Crystal & Symmetry & Method & V/N [Å³ per atom] \\
\hline
Y3PtGa5 & P-62m & r2SCAN & 20 \\